When Ag2CdSiTe3Se (Cm) is calculated with HSE06+SOC, the undoped conductivity over relaxation time (best conducting, 600 K) is 0.00019 ×10¹⁸ per Ω m s, the undoped conductivity over relaxation time (best conducting, 900 K) is 0.011 ×10¹⁸ per Ω m s, the undoped conductivity over relaxation time (second, 600 K) is 0.00014 ×10¹⁸ per Ω m s, the undoped conductivity over relaxation time (second, 900 K) is 0.0077 ×10¹⁸ per Ω m s, the undoped conductivity over relaxation time (third, 600 K) is 0.00013 ×10¹⁸ per Ω m s and the undoped conductivity over relaxation time (third, 900 K) is 0.0074 ×10¹⁸ per Ω m s.

When K2Ag4S3 (C2/m) is calculated with r2SCAN+SOC (remark: The undoped crystal's own electrons and holes change the coefficient by 10 μV/K or more up to 10¹⁹ per cm³ at 600 K and up to 10¹⁹ at 900 K, and the second set's often at heavier doping and lower temperature too. Those values hang on the gap, and on giving electrons and holes the same relaxation time. r2SCAN usually makes a gap too narrow. HSE06 gives these bands a gap of 0.88 eV), the undoped conductivity over relaxation time (best conducting, 300 K) is 0.0021 ×10¹⁸ per Ω m s, the undoped conductivity over relaxation time (best conducting, 600 K) is 0.19 ×10¹⁸ per Ω m s, the undoped conductivity over relaxation time (best conducting, 900 K) is 1.1 ×10¹⁸ per Ω m s, the undoped conductivity over relaxation time (second, 300 K) is 0.00071 ×10¹⁸ per Ω m s, the undoped conductivity over relaxation time (second, 600 K) is 0.073 ×10¹⁸ per Ω m s and the undoped conductivity over relaxation time (second, 900 K) is 0.41 ×10¹⁸ per Ω m s.

When SrLuCuS3 (Cmcm) is calculated with r2SCAN+SOC, the undoped conductivity over relaxation time (900 K) is 0.00044 ×10¹⁸ per Ω m s.

We ran r2SCAN+SOC on Ag2CdSiTe4 (I-42m) (remark: The undoped crystal's own electrons and holes change the coefficient by 10 μV/K or more up to 10¹⁸ per cm³ at 600 K and up to 10¹⁹ at 900 K, and the second set's often at heavier doping and lower temperature too. Those values, of which some even have their sign reversed, hang on the gap, and on giving electrons and holes the same relaxation time. r2SCAN usually makes a gap too narrow. HSE06 gives these bands a gap of 0.90 eV) and found that its undoped conductivity over relaxation time (a, 300 K) is 4.8e-05 ×10¹⁸ per Ω m s, its undoped conductivity over relaxation time (a, 600 K) is 0.019 ×10¹⁸ per Ω m s, its undoped conductivity over relaxation time (a, 900 K) is 0.20 ×10¹⁸ per Ω m s, its undoped conductivity over relaxation time (c, 300 K) is 4.1e-05 ×10¹⁸ per Ω m s, its undoped conductivity over relaxation time (c, 600 K) is 0.017 ×10¹⁸ per Ω m s and its undoped conductivity over relaxation time (c, 900 K) is 0.16 ×10¹⁸ per Ω m s.

We ran HSE06+SOC on ZnSiAsP (Cc) and found that its undoped conductivity over relaxation time (900 K) is 9.8e-05 ×10¹⁸ per Ω m s.

We ran HSE06+SOC on Cd4Te3Se (Pmm2) and found that its undoped conductivity over relaxation time (a, 600 K) is 4.1e-05 ×10¹⁸ per Ω m s, its undoped conductivity over relaxation time (a, 900 K) is 0.0033 ×10¹⁸ per Ω m s, its undoped conductivity over relaxation time (b, 600 K) is 3.5e-05 ×10¹⁸ per Ω m s, its undoped conductivity over relaxation time (b, 900 K) is 0.0029 ×10¹⁸ per Ω m s, its undoped conductivity over relaxation time (c, 600 K) is 3.8e-05 ×10¹⁸ per Ω m s and its undoped conductivity over relaxation time (c, 900 K) is 0.0031 ×10¹⁸ per Ω m s.

We ran HSE06+SOC on SrIn2P2 (R-3m) and found that its undoped conductivity over relaxation time (600 K) is 0.00022 ×10¹⁸ per Ω m s and its undoped conductivity over relaxation time (900 K) is 0.0091 ×10¹⁸ per Ω m s.

When Cu2CdGeTe3Se (Cm) is calculated with r2SCAN+SOC (remark: The undoped crystal's own electrons and holes change the coefficient by 10 μV/K or more up to 10¹⁹ per cm³ at 300 K, up to 10²⁰ at 600 K and up to 10²⁰ at 900 K, and the second set's often at heavier doping and lower temperature too. Those values, of which some even have their sign reversed, hang on the gap, and on giving electrons and holes the same relaxation time. r2SCAN usually makes a gap too narrow. HSE06 gives these bands a gap of 0.52 eV), the undoped conductivity over relaxation time (third, 300 K) is 0.40 ×10¹⁸ per Ω m s, the undoped conductivity over relaxation time (third, 600 K) is 1.5 ×10¹⁸ per Ω m s and the undoped conductivity over relaxation time (third, 900 K) is 3.3 ×10¹⁸ per Ω m s.

When Zr2TiNi3PdAs4 (Pm) is calculated with HSE06+SOC, the undoped conductivity over relaxation time (best conducting, 300 K) is 29 ×10¹⁸ per Ω m s, the undoped conductivity over relaxation time (best conducting, 600 K) is 32 ×10¹⁸ per Ω m s, the undoped conductivity over relaxation time (best conducting, 900 K) is 38 ×10¹⁸ per Ω m s, the undoped conductivity over relaxation time (second, 300 K) is 20 ×10¹⁸ per Ω m s, the undoped conductivity over relaxation time (second, 600 K) is 21 ×10¹⁸ per Ω m s and the undoped conductivity over relaxation time (second, 900 K) is 24 ×10¹⁸ per Ω m s.

We ran r2SCAN+SOC on Al6C3N2 (R-3m) (remark: The undoped crystal's own electrons and holes change the coefficient by 10 μV/K or more up to 10²⁰ per cm³ at 300 K, up to 10²¹ at 600 K and up to 10²¹ at 900 K, and the second set's often at heavier doping and lower temperature too. Those values, of which some even have their sign reversed, hang on the gap, and on giving electrons and holes the same relaxation time. r2SCAN can close a real gap. HSE06 gives these bands a gap of 0.40 eV) and found that its undoped conductivity over relaxation time (300 K) is 6.1 ×10¹⁸ per Ω m s, its undoped conductivity over relaxation time (600 K) is 13 ×10¹⁸ per Ω m s and its undoped conductivity over relaxation time (900 K) is 19 ×10¹⁸ per Ω m s.

When TaIrSi (Pnma) is calculated with HSE06+SOC, the undoped conductivity over relaxation time (a, 300 K) is 62 ×10¹⁸ per Ω m s, the undoped conductivity over relaxation time (a, 600 K) is 61 ×10¹⁸ per Ω m s, the undoped conductivity over relaxation time (a, 900 K) is 61 ×10¹⁸ per Ω m s, the undoped conductivity over relaxation time (b, 300 K) is 85 ×10¹⁸ per Ω m s, the undoped conductivity over relaxation time (b, 600 K) is 88 ×10¹⁸ per Ω m s and the undoped conductivity over relaxation time (b, 900 K) is 93 ×10¹⁸ per Ω m s.

We ran HSE06+SOC on PdTeI2 (P-1) and found that its undoped conductivity over relaxation time (best conducting, 300 K) is 0.00027 ×10¹⁸ per Ω m s, its undoped conductivity over relaxation time (best conducting, 600 K) is 0.088 ×10¹⁸ per Ω m s, its undoped conductivity over relaxation time (best conducting, 900 K) is 0.83 ×10¹⁸ per Ω m s, its undoped conductivity over relaxation time (second, 300 K) is 0.00012 ×10¹⁸ per Ω m s, its undoped conductivity over relaxation time (second, 600 K) is 0.033 ×10¹⁸ per Ω m s and its undoped conductivity over relaxation time (second, 900 K) is 0.30 ×10¹⁸ per Ω m s.

We ran r2SCAN+SOC on Cd2OTe (I-42d) (remark: The undoped crystal's own electrons and holes change the coefficient by 10 μV/K or more up to 10²⁰ per cm³ at 300 K, up to 10²⁰ at 600 K and up to 10²¹ at 900 K, and the second set's often at heavier doping and lower temperature too. Those values, of which some even have their sign reversed, hang on the gap, and on giving electrons and holes the same relaxation time. r2SCAN usually makes a gap too narrow. HSE06 gives these bands a gap of 0.41 eV) and found that its undoped conductivity over relaxation time (300 K) is 0.78 ×10¹⁸ per Ω m s, its undoped conductivity over relaxation time (600 K) is 2.4 ×10¹⁸ per Ω m s and its undoped conductivity over relaxation time (900 K) is 4.4 ×10¹⁸ per Ω m s.

When Nb3S5 (P1) is calculated with HSE06+SOC, the undoped conductivity over relaxation time (300 K) is 4.8 ×10¹⁸ per Ω m s, the undoped conductivity over relaxation time (600 K) is 7.6 ×10¹⁸ per Ω m s and the undoped conductivity over relaxation time (900 K) is 11 ×10¹⁸ per Ω m s.

We ran r2SCAN+SOC on marcasite-type FeP2 (Pnnm) (remark: The undoped crystal's own electrons and holes change the coefficient by 10 μV/K or more up to 10¹⁹ per cm³ at 600 K and up to 10²⁰ at 900 K, and the second set's often at heavier doping and lower temperature too. Those values, of which some even have their sign reversed, hang on the gap, and on giving electrons and holes the same relaxation time. r2SCAN usually makes a gap too narrow. HSE06 gives these bands a gap of 1.54 eV) and found that its undoped conductivity over relaxation time (a, 600 K) is 0.036 ×10¹⁸ per Ω m s, its undoped conductivity over relaxation time (a, 900 K) is 0.55 ×10¹⁸ per Ω m s, its undoped conductivity over relaxation time (b, 600 K) is 0.020 ×10¹⁸ per Ω m s, its undoped conductivity over relaxation time (b, 900 K) is 0.33 ×10¹⁸ per Ω m s, its undoped conductivity over relaxation time (c, 600 K) is 0.029 ×10¹⁸ per Ω m s and its undoped conductivity over relaxation time (c, 900 K) is 0.46 ×10¹⁸ per Ω m s.

We ran HSE06+SOC on Sn3Se2S2 (C2/m) and found that its undoped conductivity over relaxation time (600 K) is 0.00072 ×10¹⁸ per Ω m s and its undoped conductivity over relaxation time (900 K) is 0.025 ×10¹⁸ per Ω m s.